Simulation summary

the Ru(EtCp)(DMPD)–purge–O$_{2}$–purge sequence for thermal ALD of Ru on a Ru(10$\bar{1}$1) substrate (doses: 10 Pa for 2 s then 100 Pa for 10 s, with 5 s purges, dmpd: 2,4-dimethylpentadienyl) was studied in a mean-field microkinetic model on RPBE//rev-vdW-DF2 (worse than guessing on published processes) (remark: this model missed its lab check; the model has no sink for the precursor's carbon, so any that stays limits growth; saturation is unsure, as dense layers rebuild the surface; etching; that may be false, as this functional puts deposition too far uphill), where its net Ru growth per cycle at 300 °C equals -0.25 atoms/nm².
the aqueous cleavage of the Si-N bond of Si(NHSiH3)(NH2)2-NHSiH3 (a cluster model of silicon nitride) by OH⁻ with N(CH3)4⁺ (3 further explicit waters, etchant at 1 mol/L, its parts already together, associative path) was studied in LC-ωPBE-D3(BJ)/SMD//B3LYP-D4 (remark: this method missed its lab check), where its free energy of the product complex with respect to the isolated reactants at 25 °C equals -26.2 kJ mol⁻¹.
A Hf atom (bonded to 6 O at 2.04 to 2.24 Å and 1 Hf at 3.73 Å; 2.1 Å from the defect's centre; 6.0 Å into the amorphous HfO2 from the other interface) at an O vacancy (charge 0; 4.4 Å into the amorphous HfO2 from the interface) in a stack of amorphous HfO2 on amorphous In3GaZn2O8 was studied in HSE06 ΔSCF (remark: atoms' shifts narrowly missed their lab check; one small model of the interface; the frozen core made Hf's shifts 21% too large in test molecules), where its E$_{B}$(Hf 4f, with defect) − E$_{B}$(Hf 4f, same atom without defect) equals -0.56 eV.
Within r²SCAN+rVV10, Al diffusion along the coherent interface of Cu(111) with two sheets of h-BN (surface cell ratio 1:1, misorientation 0°, ε1 = 0.7% and ε2 = 0.7% in BN) (remark: the same calculation in r2SCAN missed its lab check; an idealized interface) is found to have a migration barrier of the Al_Cu–V_Cu complex in the [$\bar{1}$01] direction of 0.75 eV, a migration barrier of the Al_Cu–V_Cu complex in the [1$\bar{2}$1] direction of 0.75 eV, an activation energy for migration of the Al interstitial or interstitialcy along [$\bar{1}$01] of 1.15 eV and an activation energy for migration of the Al interstitial or interstitialcy along [1$\bar{2}$1] of 1.15 eV.
A single B-step kink (close-packed step, triangular microfacet) on (111) of nickel (space group Fm$\bar{3}$m) (non-reconstructed (13 15 7) vicinal model, 8.6 Å between kinks, 7.1 Å terraces, Ni site with CN = 10 for r$_{cut}$ = 2.94 Å) was studied in GGA-PBEsol, where its z − z$_{bulk}$ (z along the outward normal of the vicinal surface) equals 0.03 Å, its mean bond-length relaxation (d − d$_{bulk}$)/d$_{bulk}$ equals -0.3 %, its mean energy of the filled d states (E$_{F}$ set to zero) equals -1.92 eV and its on-site magnetic moment m equals 0.65 μ_B.
titanium nitride (space group Fm$\bar{3}$m) (shear plane (111), shear direction [1$\bar{1}$0], remaining stresses zero) was studied in r²SCAN (remark: past the first instability in r2SCAN), where its interatomic distance of the most elongated Ti-N neighbor pair at 21% applied shear strain equals 2.329 Å, its interatomic distance of the most elongated Ti-N neighbor pair at 24.5% applied shear strain equals 2.384 Å and its interatomic distance of the most elongated Ti-N neighbor pair at 28% applied shear strain equals 2.444 Å.
a free-standing ($\bar{1}$11) slab of monoclinic (P21/c) ZrO$_{2}$ with 6 cation layers (2×1 supercell, non-passivated, 2 La_Zr and 1 V_O in each 89 Å² cell, dopants placed in the outermost cation layer) was studied in LDA on r²SCAN+rVV10 geometries (remark: not checked against measurements), where its ΔE$_{sol}$(La) (hex. La$_{2}$O$_{3}$ in, monoclinic ZrO$_{2}$ out) equals -0.819 eV per La and its doping-induced change in the vacuum level difference (dopant-side surface minus opposite surface) equals -0.73 eV.
Within PBEsol ΔSCF on r²SCAN+rVV10 geometries, a surface Pd atom (bonded to H and 9 Pd; level with the adsorbate-free surface's top heavy atom; one of 3 alike) beside the adsorbed product of the step N2H4 → NHNH2* + H* (N2H4 dissociates at a bond to H) on bare Pd(111) (coverage 0.95 per nm²) (remark: the product may have lower forms) is found to have a Pd 3d5/2 binding energy (referenced to the Fermi level, calibrated to one measured line) of 335.00 eV and a Pd 3d5/2 binding energy shift relative to the substrate peak of -0.09 eV.
cadmium-doped 4H-SiC (P6_3mc) containing 3.0×10²¹ cm⁻³ of substitutional Cd_Si (6.25% of that sublattice) (charge-neutral periodic doping, hexagonal site bonded to 4 carbon atoms, cell fixed to the undoped r2SCAN lattice, dopant site symmetry 3m, no spin-orbit interaction) was studied in r²SCAN (remark: not checked against measurements; another form is close in energy, and other methods may prefer it; the valence band edge is ill-defined), where its computed mean energy of the lowest minority-spin impurity band in the gap above the valence band edge equals 0.35 eV, its computed bottom of the lowest minority-spin dopant-induced band in the gap, with respect to the VBM equals 0.01 eV, its computed top of the lowest minority-spin impurity band in the gap above the valence band edge equals 1.14 eV, its occupation of the lowest in-gap minority-spin impurity band equals 79 %, its Cd-projected weight of the lowest spin-minority gap impurity band equals 21 % and its neighbor-atom character around Cd of the lowest in-gap impurity band in the minority-spin channel equals 45 %.
An O atom (bonded to 2 Ga and 1 Zn; 3.46 Å from the defect) at interstitial H (charge +1; as a hydroxyl; nearest metals Ga at 2.4 Å, Ga at 2.4 Å, Ga at 2.8 Å, Zn at 3.0 Å and Ga at 3.1 Å) in amorphous In-Ga-Zn-O (In:Ga:Zn = 1:4:1) was studied in r²SCAN (remark: such values missed their lab check; a learned potential made the glass; the sign means little, as η is near 1), where its ¹⁷O quadrupole coupling constant (C_Q) equals 4.21 MHz and its asymmetry parameter η of the electric field gradient tensor equals 0.94.
Within harmonic transition-state theory on r²SCAN+rVV10//rev-vdW-DF2, the reaction Co(Me-amd)2* → Co(CH3NC(CH3)NCH2)(Me-amd)* + H* on Co/Si-terminated CoSi(100) precovered with 3.8 I per nm² (1.56 nm² cell, Me-amd: N,N'-dimethylacetamidinate) (remark: the same calculation in rev-vdW-DF2 missed its lab check on clean surfaces' barriers; the energy of spin polarization is rev-vdW-DF2's; the barrier may be far too high, as the path may not begin at the reactant's lowest pose; the search may have missed a lower arrangement of the layer; the slab's lower magnetic state isn't used; may be too fast, as any rise to the separated fragments isn't counted; may be bound too weakly, as this method favours another spin) is found to have a lg(k$_{fwd}$/s⁻¹) at 200 °C of -3.0, a lg(k$_{fwd}$/s⁻¹) at 300 °C of -0.1 and a lg(k$_{fwd}$/s⁻¹) at 400 °C of 2.0.
Within LAK on r²SCAN geometries, an O atom (bonded to 4 In at 2.20 to 2.33 Å) in amorphous In-Zn mixed oxide with a molar In-to-Zn ratio of 2:1 (defect-free quenched configuration #6) (remark: such values missed their lab check; a learned potential made the glass) is found to have a ¹⁷O quadrupole coupling constant (C_Q) of 1.68 MHz.